We ran HSE06 hybrid DFT on the La-Zr-Zn-Cd compound LaZrZnCd in #139 (remark: without LO-TO splitting) and found that its top optical phonon is 181 cm⁻¹. We ran DFT-LDA on magnesium cyanamide in #194 and found that its computed band gap is 3.6 eV. When Rb2CaThO4 (rubidium calcium thorium oxide) in #10 (+2.4% biaxial strain in the (010) plane) is calculated with DFT (PBEsol), the volume is 19 Å³ per atom. When ScAgS2 in R-3m is calculated with r2SCAN+D3(BJ) (remark: doubtful: it includes the strain energy of another functional's geometry), the energy of formation is -1.5 eV per atom. We ran HSE06 hybrid DFT on Ta2Cu in I4/mmm (on the lattice of Ta2Pt) and found that its density of states within about 0.2 eV of the Fermi level is 0.757 states/eV per atom and its mean Fermi velocity is 4.899 10⁵ m/s. When Zr4Fe2Ni2Bi3Sb in #5 is calculated with r2SCAN meta-GGA (remark: without LO-TO splitting), the top optical phonon is 255 cm⁻¹. We ran SG4 on In3GaP2Sb2 in Cm (at 3 GPa) (remark: without LO-TO splitting) and found that its top optical phonon is 338 cm⁻¹. We ran HSE06+D3(BJ) on Sn2HfS3Se3 in P3m1 (remark: without LO-TO splitting) and found that its top optical phonon is 348 cm⁻¹.